Computed values

Crystal  Case  Theory  Remark  Result
RuOF4 adsorbed on Ru(0001)  -  detailed balance with unit sticking on r²SCAN+rVV10//rev-vdW-DF2  the same calculation in rev-vdW-DF2 missed its lab check on binding energies  log10 k_des(200 °C) in s⁻¹ -39.6; log10 k_des(300 °C) in s⁻¹ -29.7; log10 k_des(400 °C) in s⁻¹ -22.7
unmodified tantalum (110)  ordered monolayer of the phosphonic acid C18H39O3P (R-PO(OH)2 → RPO3H* + ½ H2, R = octadecyl), 5.21 molecules per nm², 2 per cell  r²SCAN+rVV10 on rev-vdW-DF2 geometries  not checked against measurements  energy of reaction per attached molecule starting from the unfunctionalised substrate and the gas (negative if downhill) -4.65 eV; work function of the bare surface 5.00 eV
a parallel bilayer of WS2 sliding from AbA BcB to AbA CaC stacking  at -4% biaxial strain, sites lettered from the bottom, anions in capitals  DFT (LDA)  not checked against measurements  γDW (shear, Frenkel-Kontorova) 1.174 eV/nm; tensile domain wall energy γDW from the Frenkel-Kontorova model 1.845 eV/nm; domain wall width w_tensile (FK model) 7.36 nm
aqueous oxidation of the Si-Si bond of SiH3-SiH3 (a cluster model of silicon) by H2O2 with F⁻  3 further explicit waters, etchant at 1 mol/L, its parts already together, an alternative to the lowest path found, multistep oxidation  ωB97M-V/SMD//B3LYP-D4  this method missed its lab check  Gibbs energy of activation at 25 °C taken as the largest increase from the reactants or any preceding minimum 101.9 kJ mol⁻¹